First-principles data

Q: What does DD-RSH-CAM give for Cd on Al's site in ScAl7N8 (Cm) (an ordered alloy, on the 2a site with 4 N neighbours at a mean 1.91 Å)?
A: The distance from the Cd atom to its nearest neighbour, N (charge 0) is 2.16 Å, the displacement of the Cd atom from the lattice site (charge 0) is 0.15 Å, the distance from the Cd atom to its nearest neighbour, N (charge -1) is 2.16 Å and the displacement of the Cd atom from the lattice site (charge -1) is 0.06 Å.

Q: What does DD-RSH-CAM give for Cd_C in Si2CN4 (Aea2)?
A: The distance from the Cd atom to its nearest neighbour, N (charge +1) is 2.31 Å, the displacement of the Cd atom from the lattice site (charge +1) is 1.17 Å, the distance from the Cd atom to its nearest neighbour, Si (charge 0) is 2.72 Å, the displacement of the Cd atom from the lattice site (charge 0) is 0.39 Å, the distance from the Cd atom to its nearest neighbour, N (charge -2) is 2.00 Å and the displacement of the Cd atom from the lattice site (charge -2) is 0.89 Å.